Calculated properties

Task: estimate the GGA-PBEsol result for La2PbHfO6 (space group R-3).
Answer: Debye temperature ΘD from the average sound velocity 316.9 K

Q: What does GGA-PBEsol give for HfSiN2O (space group Cc)?
A: The Debye temperature ΘD from the average sound velocity is 414.3 K.

Q: What does SevenNet-0 (machine-learned potential) give for Al (aluminium) (space group Fm-3m)?
A: The Debye temperature ΘD from the average sound velocity is 377.2 K.
In the lab, Al (Fm-3m) shows a Debye temperature of 394 K (moderate-temperature value).

Task: estimate the GGA-PBEsol result for SrAlGeH (space group P3m1).
Answer: Debye temperature ΘD from the average sound velocity 392.2 K

Task: estimate the r²SCAN result for Ge3Si (space group P-4m2).
Answer: Debye temperature ΘD from the average sound velocity 418.8 K

Task: estimate the revPBE result for CuZnO2 (space group P3m1).
Answer: Debye temperature ΘD from the average sound velocity 316.4 K

Q: What does GGA-PBE give for IrCoAl2 (space group Fm-3m)?
A: The Debye temperature ΘD from the average sound velocity is 434.1 K.

Q: What does GGA-PBEsol give for YAl2N3 (space group P21/m)?
A: The Debye temperature ΘD from the average sound velocity is 720.9 K.

Q: What does WC give for LiPd (space group P-6m2)?
A: The Debye temperature ΘD from the average sound velocity is 323.1 K.

Q: What does GGA-PBE give for HfNbN2 (space group P-6m2)?
A: The Debye temperature ΘD from the average sound velocity is 564.9 K.

Task: estimate the r²SCAN result for Y2Sc5AlN8 (space group P4/mmm).
Answer: Debye temperature ΘD from the average sound velocity 806.4 K

Q: What does GFN1-xTB (tight binding) give for In3Ga2AlN6 (space group Cm)?
A: The Debye temperature ΘD from the average sound velocity is 348.3 K.